vdW-DF2 run on V2WSi6 [C222], v_W^×, 36-atom cell finished: density of states within about 0.4 eV of the Fermi level = 0.410 states/eV per atom
HSE06 hybrid DFT run on Al7P2As5 [I-4m2], P_i^×, 70-atom cell finished: calculated widest gap near the Fermi level = 1.137 eV, calculated gap between filled and empty levels = 1.137 eV, net spin moment of the cell = 1 μB, largest spin moment on one atom = 0.284 μB
r2SCAN meta-GGA run on CaCd2SbBr3 [P4/mmm] finished: formation energy = -1.16 eV per atom
DFT-LDA run on cubic BaF2 [Fm-3m], (110) surface, 10.9 Å film (remark: doubtful: it includes the strain energy of another functional's geometry) finished: surface energy = 0.55 J/m²; vs experiment: BaF2 (Fm-3m): surface energy 0.28 J/m² (experimental)
DFT (PBEsol) run on CoGa3(100) surface [P4_2/mnm], 9.3 Å film finished: surface energy = 1.75 J/m²
rVV10 run on CoSeBr [C2/m], two-dimensional (2D) nanosheet, 4 layers finished: electron affinity = 4.96 eV
r²SCAN+D4 run on GaAl2N3 [P31m], V_N^× (next to 4 Al), 36-atom cell, from the pure elements (remark: doubtful: it includes the strain energy of another functional's geometry) finished: formation energy = 7.04 eV
DFT (PBEsol) run on MnPt8 [I4/mmm] finished: density of states within about 0.4 eV of the Fermi level = 1.143 states/eV per atom, spin polarisation near the Fermi level = 23.85 %, largest spin moment on one atom = 3.569 μB
evGW@r²SCAN run on Rb2CaCl2I2 [I4/mmm], V_Cl^×, 35-atom cell finished: calculated widest gap near the Fermi level = 3.499 eV, calculated gap between filled and empty levels = 3.092 eV
r2SCAN meta-GGA run on K3TiTa2O9 [P-3m1], V_O^× (next to 1 Ta and 1 Ti), 30-atom cell, from the pure elements (remark: doubtful) finished: formation energy = -0.11 eV
PET-MAD-S 1.6 (machine-learned potential) run on Mg3Hf3Zr(0001) surface [P6_3/m], 12.3 Å film finished: surface energy = 1.43 J/m²
HSE06+D3 run on silicon monotelluride [Cmc2_1], two-dimensional (2D) nanosheet, 3 layers finished: mean distance to the nearest neighbour = 2.445 Å, height between the outermost atoms = 19.48 Å, mean spacing of the layers = 7.518 Å